DFT results

Formula & Theory & Remark & Log10 of the desorption rate constant in s⁻¹ (200 °C) & Log10 of the desorption rate constant in s⁻¹ (300 °C) & Log10 of the desorption rate constant in s⁻¹ (400 °C) \\
\hline
Cu(P(CH3)3)Cp adsorbed on Al/Cu-terminated θ-CuAl2(101) & detailed balance with unit sticking on r2SCAN+rVV10//rev-vdW-DF2 & the same calculation in rev-vdW-DF2 missed its lab check on binding energies; a bond is so stretched that an adsorbate may be little more than its pieces; some starts fell apart, so it may be short-lived & -2.0 & 1.4 & 3.8 \\